Calculated properties

AmO6TaYb2 (P21/c) was studied in r²SCAN, where its net magnetic moment equals 0.60 μB per atom.
Within r2SCAN+U, Cu3Mn4ThO12 (Im-3) is found to have a reflectance (450 nm) of 21 %, a reflectance (550 nm) of 16 %, a reflectance (633 nm) of 17 % and a reflectance (650 nm) of 17 %.
BaGa7Zn5 (Imm2) was studied in r²SCAN, where its field gradient Vzz (Ba) equals -1.20 ×10²¹ V/m², its field gradient's asymmetry (Ba) equals 0.47, its quadrupole coupling size (Ba) equals 6.86 MHz and its highest NQR line (Ba) equals 3.56 MHz.
Within r²SCAN, ScSn3 (Cmcm) is found to have a plasma frequency of 4.55 eV, a rms Fermi velocity of 6.99 ×10⁵ m/s, a resistivity times mean free path of 18.4 ×10⁻¹⁶ Ω m², a lowest plasma frequency of 3.40 eV, a highest plasma frequency of 5.04 eV and a resistivity times mean free path along best axis of 15.6 ×10⁻¹⁶ Ω m².
PdYZn (P-62m) was studied in r²SCAN, where its colour CIELAB (L*) equals 77, its colour CIELAB (a*) equals 3, its colour CIELAB (b*) equals 4 and its colour CIELAB (C*) equals 5.
Within r²SCAN, CrNi6Zn3 (P21/m) is found to have a volume of 11.4 Å³ per atom.
Within r2SCAN+rVV10, AsHgSbSr2 (Cmc21) is found to have an energy above hull of 3 meV/atom, a cohesive energy of 3.12 eV/atom, a density of 6.19 g/cm³ and a formation energy with spin-orbit coupling of -1.034 eV/atom.
Cu4P8Si (I41/a) was studied in r²SCAN, where its shear modulus equals 60.6 GPa, its Young's modulus equals 150 GPa, its Poisson ratio equals 0.24, its density equals 4.16 g/cm³, its hydrostatic bulk modulus equals 95.6 GPa and its universal anisotropy index equals 0.46.
Ba2P2Sc (Ibam) was studied in r2SCAN+rVV10, where its bulk modulus equals 46 GPa.
Within r2SCAN+rVV10, AsBrHg (P21/m) is found to have a quadrupole coupling size (Br) of 84.4 MHz and a highest NQR line (Br) of 47.8 MHz.
Within r2SCAN+U, Li6CrCl8 (I4/mmm) is found to have a site moments (Cr) of 3.47 μB.
HgO8PuTe2 (C2/m) was studied in HSE06, where its calculated band gap equals 2.89 eV.